{"compound": "orthorhombic Al3 Ta1 Ti2", "space_group": "Cmmm, #65", "method": "r2SCAN", "optical reflectivity R at 450 nm [%]": 49, "optical reflectivity R at 550 nm [%]": 49, "optical reflectivity R at 633 nm [%]": 52, "optical reflectivity R at 650 nm [%]": 52}
{"compound": "tetragonal Al1 Mg3 Pt12", "space_group": "P4/mmm, #123", "method": "r2SCAN", "Pt 5d contribution to N(EF) in states per eV per Pt atom": 0.86, "Al 3p contribution to N(EF) in states per eV per Al atom": 0.12}
{"compound": "orthorhombic Ge1 Ir2 Sb1", "space_group": "Pmc21, #26", "method": "r2SCAN", "Im ε_inter at ħω = 0.5 eV": 6.5, "Im ε_inter at ħω = 0.75 eV": 8.4, "Im ε_inter at ħω = 1 eV": 8.4, "Im ε_inter at ħω = 1.25 eV": 11, "Im ε_inter at ħω = 1.5 eV": 15, "Im ε_inter at ħω = 2 eV": 18}
{"compound": "orthorhombic Au1 Rb1 S1", "space_group": "Cmcm, #63", "method": "r2SCAN+rVV10", "mean Bader atomic volume of rubidium [Å^3]": 26.7, "mean Bader atomic volume of gold [Å^3]": 30.3, "mean Bader atomic volume of sulfur [Å^3]": 29.4}
{"compound": "rhombohedral B6 O18 Sc1 Sr6 Y1", "space_group": "R-3, #148", "method": "r2SCAN", "scandium electric field gradient (Vzz) [×10²¹ V/m²]": 1.71, "Sc quadrupolar asymmetry parameter ηQ": 0.00, "magnitude of e²qQ/h at the Sc site [MHz]": 9.11, "highest ν_NQR(Sc) [MHz]": 1.95, "boron electric field gradient (Vzz) [×10²¹ V/m²]": 2.68, "B quadrupolar asymmetry parameter ηQ": 0.19}
{"compound": "hexagonal Ca1 Mn1 O3", "space_group": "P6322, #182", "method": "r2SCAN+U", "in-plane (ab) hole effective mass [m0]": 21, "hole eff. mass (c direction) [m0]": 2.0}
{"compound": "cubic Cd1 Ni4 Y1", "space_group": "F-43m, #216", "method": "r2SCAN", "lightness (L*)": 82, "redness (a*)": 1, "CIELAB b*": 15, "chroma C*": 15}
{"compound": "tetragonal Au1 Ga1 Sn1", "space_group": "P4/nmm, #129", "method": "r2SCAN", "mean atomic volume [Å³ per atom]": 22}